DFT results

Crystal & Symmetry & System & Method & Remark & Result & experimental value \\
\hline
reduced-density amorphous InGaZnO4 (ρ = 5.53 g cm⁻³) & - & Zn atom (bonded to 5 O at 1.91 to 2.41 Å), quenched sample no. 1, free of defects & DFT-r2SCAN & such values missed their lab check; a learned potential made the glass & quadrupole coupling C_Q of ⁶⁷Zn -18.8 MHz; field-gradient asymmetry η 0.63 & - \\
the gas-phase dissociation GeFI → GeI + F & - & - & ωB97M-V//ωB97X-D3(BJ) & not checked against measurements & bond dissociation energy at 0 K 5.27 eV & - \\
amorphous Al2O3 at zero adsorbate coverage & - & reaction Al* + 3 CH3COOH(g) → Al vacancy holding 3 H + Al(CH3COO)3(g) at a top Al atom (originally bonded to 3 O), surface unit cell of 1.11 nm² & HSE06-D3(BJ)//r2SCAN+rVV10 & r2SCAN+rVV10 missed its lab check on which materials etch; one patch of a glass that a learned potential made & overall reaction energy per atom removed -2.87 eV & - \\
4H-carborundum & P63mc & hydrogen in an interstitial position (H(i)), total magnetic moment 0 μB for q = +1 and 1 μB for q = 0 & DFT-HSE06 & one charge is never the lowest (negative U) & mass-weighted displacement ΔQ between the charge states (+1/0) 1.63 amu^½ Å; largest displacement of an atom between the charge states (+1/0) 1.13 Å & - \\
Mo(NH2)Br* dissociation to MoBr* + NH2* on β-Mo2N(001) (Mo/N termination) & - & - & harmonic transition-state theory on r2SCAN+rVV10//rev-vdW-DF2 & the same calculation in rev-vdW-DF2 missed its lab check on barriers; the program warned about an electronic state & log10 of the forward rate constant in s⁻¹ (200 °C) 0.9; log10 of the forward rate constant in s⁻¹ (300 °C) 3.1; log10 of the forward rate constant in s⁻¹ (400 °C) 4.6; log10 of the backward rate constant in s⁻¹ (300 °C, per site at unit coverages) 9.3 & - \\
gaseous GeCl2(PH3)⁻ & - & doublet, in loosely held pieces, anion of: dichloro(phosphine)germanium & ωB97X-D3(BJ) & - & Hirshfeld charge on the Ge atom -0.14 e; Hirshfeld charge on each Cl atom -0.37 e; Hirshfeld spin population on the Ge atom 0.78; Hirshfeld spin population on each Cl atom 0.07 & - \\
amorphous Si3N4 with 4.3 NH2 and 4.3 NH per 100 Å² of surface & - & reaction [C6H4N3]* + Mo(CO)6 → [C6H4N3]Mo(CO)5* + CO at a full inhibitor layer of benzotriazole (bound by benzotriazole + NH2* → C6H4N3* + NH3; 3.4 per nm²), less one molecule per cell,, 1.16 nm² surface unit cell & ωB97M-V//r2SCAN+rVV10 & not checked against measurements; an unconfirmed saddle; its edge-sharing tetrahedra may be unusually reactive; one patch of a glass that a learned potential made; the slab has a lower form & transition-state energy (relative to the separated reactants) 0.49 eV; activation barrier (from the adsorbed state) 1.26 eV & - \\
α-Ga2O3 & R-3c & - & PBEsol (partly with r2SCAN force constants) + Boltzmann transport (3- and 4-phonon and isotope scattering) & not checked against measurements & lattice thermal conductivity at 300 K (perpendicular to c) 15.1 W/(m K); lattice thermal conductivity at 300 K (along c) 15.6 W/(m K) & Ga2O3 (β, C2/m): thermal conductivity 21 W/(m K) \\
a-SiO2 with a surface OH coverage of 4.1 per nm² & - & reaction [C5H7O2]* + MoO2Cl2 → Cl* + [C5H7O2]MoO2Cl* at a full inhibitor layer of acetylacetone (enol) (bound by Hacac → C5H7O2* + H*; 0.7 per nm²), lateral cell area 1.45 nm², under 10 Pa of gas & transition-state theory on HSE06-D3(BJ)//r2SCAN+rVV10 & not checked against measurements; one patch of a glass that a learned potential made; the slab has a lower form; with estimated vibrations & log10 of the rate constant of the reaction from the adsorbed state in s⁻¹ (400 °C) 0.5 & - \\
clean Ru(0001) & - & reaction [C5H6O2]H* + HfCl4 → [C5H6O2]HfCl3* + HCl at a full inhibitor layer of acetylacetone (enol) (bound by Hacac → C5H7O2* + ½ H2; 2.5 per nm²), lateral cell area 1.57 nm², under 10 Pa of gas & transition-state theory on rev-vdW-DF2//r2SCAN+rVV10 & not checked against measurements; with estimated vibrations & log10 of the rate constant of the reaction from the adsorbed state in s⁻¹ (250 °C) 0.7 & - \\
clean Cu(111) & - & one impact of a neutral 25 eV Ne atom, arriving at 90° to the surface plane, directed at a point 0.1 Å from the highest copper atom, line of approach 0.10 Å from top Cu and 1.36 Å from Cu 2.1 Å down from the top, target at 0 K, as the force on the impinging particle reaches its maximum & RPBE on r2SCAN geometries & not checked against measurements; the pseudopotentials make the closest collision's repulsion too low; one trajectory, not a mean & potential energy (relative to the slab at rest and the projectile far away) 20.14 eV & - \\
clean Si-Co-Si trilayer-terminated CoSi2(111) & - & C atom (bonded to H, N and C, and to Si of the surface) of intact adsorbed pyrrole, surface coverage 0.91 nm⁻² & r2SCAN ΔSCF on r2SCAN+rVV10 geometries & its lab check passed, but had no case like this & core-level C 1s binding energy (from the Fermi level, calibrated to one measured line) 285.42 eV & - \\
wurtzite ZnO & - & (0001) film at -2% biaxial strain & r2SCAN+rVV10 & - & mean Born effective charge of Zn (perpendicular to c) 2.06 e; mean Born effective charge of Zn (along c) 2.16 e; mean Born effective charge of O (perpendicular to c) -2.06 e; mean Born effective charge of O (along c) -2.16 e & - \\
removal of one oxygen atom from an isolated HfOI molecule to leave HfI & - & - & CCSD(T)//ωB97X-D3(BJ) & not checked against measurements & bond dissociation energy at 0 K 7.60 eV & - \\
reaction star-C4* → CCC* + C* on Ni-terminated δ-Ni2Si(100) (axes b < a < c) & - & star-C4: three bare carbon atoms around a fourth & harmonic transition-state theory on RPBE//rev-vdW-DF2 & - & log10 of the backward rate constant in s⁻¹ (300 °C, per site at unit coverages) 2.1 & - \\
single titanium solute atom on a substitutional site 1.4 Å below the (100) surface of molybdenum & - & - & rev-vdW-DF2 & - & height of Ti above the clean surface's top atoms -1.48 Å; displacement of Ti from the lattice site 0.04 Å; distance from Ti to the nearest Mo 2.49 Å; Bader charge of Ti 0.98 e; largest displacement of a host atom 0.05 Å & - \\
bare Pnma-NiSi(010) (shortest cell edge along b) & - & C atom (in CH3; bonded to 3 H, and to Si of the surface; one of 2 alike) of reacted InMe3 (split into CH3In (on Ni and Si) and 2 × CH3 (on Si)), surface coverage 0.89 nm⁻² & r2SCAN+rVV10 & the thin slab distorts; the surface is metastable, as it has a lower form; other products may be lower & bond length C-H 1.09 Å; bond length C-Si (to the surface) 1.89 Å; height above the adsorbate-free surface's top heavy atom 1.9 Å & - \\
zinc-blende GaP & F-43m & interstitial Zn, in the growth that favours it most, with chemical potentials relative to the elements of 0 eV for Zn & r2SCAN with HSE06 band edges & a lower state may be missing; the defect may not keep this charge in a larger cell; not checked against measurements & formation energy with Fermi level at valence band top (charge -1) 5.89 eV & - \\
H interstitial near the amorphous Al2O3/amorphous In3GaZn2O8 interface & - & z = 0.5 Å into a-In3GaZn2O8 (z = 0 at interface 1), nearest bonded atoms 1 O at q = +1, 1 In and 1 Zn at q = -1 & HISS & one site in one model; its depth differs with its charge; the same calculation in HSE06 missed its lab check & effective correlation energy U (charge 0) -3.64 eV & - \\
heavily boron-doped β-Ga2O3 (C2/m) with dopants occupying 4.17% of the gallium sites (1.6×10²¹ atoms/cm³) & - & uncharged dopants in a regular array, each next to 4 oxygen atoms, r2SCAN lattice as before doping, mirror-only site symmetry, SOC ignored & LAK on r2SCAN geometries & not checked against measurements; another form is close in energy, and other methods may prefer it & band velocity relative to the undoped band's (corrected for the array's band folding, conduction band, at the level that one electron per dopant would reach) 0.98; spectral weight kept by the unfolded band (conduction band, at the level that one electron per dopant would reach) 93 %; share of the band on B (conduction band, at the level that one electron per dopant would reach) 0.5 %; share of the band on the replaced atom before doping (conduction band, at the level that one electron per dopant would reach) 2.1 % & - \\
wurtzite AlN co-doped with Mg (16.7% of cation sites) and Ge (16.7% of cation sites) & - & zero stress, one Al32Mg8Ge8N48 special quasirandom structure (SQS), single-domain & r2SCAN+rVV10 & not checked against measurements & piezoelectric constant e33 1.34 C/m²; piezoelectric constant e31 -0.56 C/m²; piezoelectric constant e15 -0.32 C/m²; piezoelectric constant e31,f of a clamped film -0.95 C/m² & - \\
diamond cubic Si & Fd-3m & interstitial H next to interstitial O, charge -1, Cs symmetry, local vibrational mode: the 3rd highest of 5, a bend or wag of H across its bond to Si & DFT-r2SCAN & less sure, as it changed much in a smaller cell & isotope shift of the harmonic wavenumber (D in place of the defect's H) -230.2 cm-1; harmonic H/D wavenumber ratio (D in place of the defect's H) 1.388 & - \\
B diffusing along a symmetric Σ5 (310)[001] tilt boundary in BCC tungsten & - & - & DFT-PBEsol & the same calculation in r2SCAN missed its lab check & segregation energy from its most stable site in bulk W (negative if bound) -4.24 eV & - \\
gaseous GaMe2(SiMe3) & - & name: dimethyl(trimethylsilyl)gallium & ωB97M-V//ωB97X-D3(BJ) & not checked against measurements & vertical ionization energy 8.28 eV; adiabatic ionization energy 7.46 eV; adiabatic electron affinity 0.16 eV; anion vertical detachment energy 0.83 eV & - \\
bare RuAl(110) & - & C atom (bonded to O and Ru, and to 2 Ru and Al of the surface; one of 3 alike) of intact adsorbed tricarbonyl(1,3-cyclohexadiene)ruthenium, coverage 1.00 per nm² & r2SCAN+rVV10 & - & bond length C-O 1.23 Å; bond length C-Ru 2.05 Å; bond length C-Ru (to the surface) 2.17 Å; bond length C-Al (to the surface) 2.25 Å; height above the adsorbate-free surface's top heavy atom 1.6 Å & - \\
Si40C44H60 model of a-SiC:H at 42 at% H & - & reaction Si-H + NH3 → Si-NH2 + H2 of one molecule with one Si-H bond, for one reaction site picked to give a low-energy product, where H bonded to 1 Si is displaced from Si bonded to 1 H and 3 C, breaking a 1.5 Å bond & r2SCAN on r2SCAN+rVV10 geometries & barely checked against measurements; the glass is a bond-switching model; other bonds change too; probably about 0.2 eV too low, to judge by coupled cluster on molecules & transition-state energy (relative to the free gas and the empty glass) 1.96 eV & - \\
Rh(211): cyclo[CCCH2CH2CHCHCH2CH]* → cyclo[CCCH2CHCHCHCH2CH]* + H* & - & - & RPBE//rev-vdW-DF2 & not checked against measurements & reaction energy (each species adsorbed separately) 0.01 eV & - \\
amorphous multicomponent oxide with In, Ga and Zn cations in a mole ratio of 1:1:4 & - & nearest metal to an H on metal at an O vacancy holding one H (charge +1) & HSE06 on r2SCAN geometries & such values missed their lab check; a learned potential made the glass; some sites include a lasting rearrangement of the glass & size of the quadrupole coupling C_Q of ⁶⁷Zn (mean over 6 sites where that is Zn) 19.2 MHz; size of the quadrupole coupling C_Q of ⁶⁷Zn (lowest of 6 sites where that is Zn) 6.1 MHz; size of the quadrupole coupling C_Q of ⁶⁷Zn (highest of 6 sites where that is Zn) 35.6 MHz; scatter (1σ) of the size of the quadrupole coupling C_Q of ⁶⁷Zn (over 6 sites where that is Zn) 9.9 MHz; size of the quadrupole coupling C_Q of ⁷¹Ga (mean over 5 sites where that is Ga) 21.7 MHz; size of the quadrupole coupling C_Q of ⁷¹Ga (lowest of 5 sites where that is Ga) 10.6 MHz & - \\
an N dangling bond (backed by two Si) near the interface of Si3N4 on the polar faces of GaN & - & 3.4 Å into the amorphous Si3N4 from interface 2, the N face, (000-1), of GaN against Si3N4, Fermi level at the VBM of GaN, against H2 molecules & DFT-r2SCAN & one site in one model; not checked against measurements & formation energy from the H-passivated site (charge 0) 1.93 eV; formation energy from the H-passivated site (charge -1) 3.20 eV & - \\
an extra Sn atom in amorphous InGaZnO4 & - & Fermi level at mid-gap & DFT-r2SCAN & not checked against measurements; a learned potential made the glass & most stable charge state 4 e & - \\
5-layer stack of BN in Ab Bc Ca Ac Cb stacking & - & stacking notation starts at the bottom, capitals mark anions & optB86b-vdW & not checked against measurements & mean electrostatic potential at layer 2's atoms minus layer 1's (from the bottom) 163.1 mV; mean electrostatic potential at layer 3's atoms minus layer 2's (from the bottom) 145.2 mV; mean electrostatic potential at layer 4's atoms minus layer 3's (from the bottom) 5.8 mV; mean electrostatic potential at layer 5's atoms minus layer 4's (from the bottom) 114.6 mV & - \\
the reactant complex of the gas-phase reaction Al(CH3CH(CH3)O)(CH3)2 + Si(OOH)(OSiH3)3 → Al(OOSi(OSiH3)3)(CH3)2 + CH3CH(CH3)OH & - & singlet; second reactant: a molecular model of a hydroperoxide; surface modeled: silica & ωB97M-V//ωB97X-D3(BJ) & not checked against measurements & enthalpy at 298 K relative to the separated reactants -111.4 kJ/mol & - \\